Computed values

barium in copper at 800 K
functional: r2SCAN
Gibbs energy of GB segregation: -2.24 eV
E$_{seg}$ at the most stable site: -2.83 eV
change in crystal volume due to one solute atom: 25.4 Å³

potassium in copper at 900 K
functional: r2SCAN
Gibbs energy of GB segregation: -1.79 eV
E$_{seg}$ at the most stable site: -1.99 eV
change in crystal volume due to one solute atom: 16.7 Å³

Cl in Cu at 650 K
functional: r2SCAN
Gibbs energy of GB segregation: -1.07 eV
E$_{seg}$ at the most stable site: -1.34 eV
change in crystal volume due to one solute atom: 8.57 Å³